rutile NiO₂ was studied in RPA@r2SCAN, where its energy difference ΔE with respect to the P3̄m1 phase equals 146.7 meV atom⁻¹.
Ge₃Sn₄ (C2/m) was studied in MACE-MPA-0 (machine-learned potential), where its energy difference ΔE with respect to the P3̄m1 phase equals 20.04 meV atom⁻¹.